Computed values

ammonium aluminum carbonate hydroxide (Pnma) / r2SCAN+rVV10 / average volume of nitrogen atoms by Bader partitioning: 15.6 Å^3 / average volume of hydrogen atoms by Bader partitioning: 2.1 Å^3 / average volume of aluminum atoms by Bader partitioning: 3.2 Å^3 / average volume of carbon atoms by Bader partitioning: 3.2 Å^3 / average volume of oxygen atoms by Bader partitioning: 14.9 Å^3
Co2PbRbBr8 (R-3) / r2SCAN+U+rVV10 / DOS(EF): 0.61 per eV per atom
BaAg2In4 (Cmmm) / r2SCAN / reflectivity (450 nm): 71 % / reflectivity (550 nm): 73 % / reflectivity (633 nm): 73 % / reflectivity (650 nm): 73 %
Sc6Sn5 (Ibam), 119Sn Mössbauer spectrum / r2SCAN / average isomer shift relative to CaSnO3 or SnO2: 1.89 mm/s
HgBiYO4 (C2/m) / r2SCAN shifted to the HSE06 gap / refractive index extrapolated to infinite wavelength: 2.26 / optical permittivity ε_opt: 5.12 / real refractive index (589 nm): 2.36 / Δn (long-wavelength limit): 0.217 / birefringence at 589 nm: 0.263 / Abbe value: 16
U3ThTl2O12 (R-3m) / r2SCAN / ⟨q_Bader⟩(Tl): 0.82 e / ⟨q_Bader⟩(Th): 2.84 e / ⟨q_Bader⟩(U): 3.03 e / ⟨q_Bader⟩(O): -1.13 e
AlAm3O5 (I4/mcm) / HSE06 / calculated bandgap: 0.00 eV
Y3C2 (R-3c) / r2SCAN / ⟨q_Bader⟩(Y): 1.63 e / ⟨q_Bader⟩(C): -2.44 e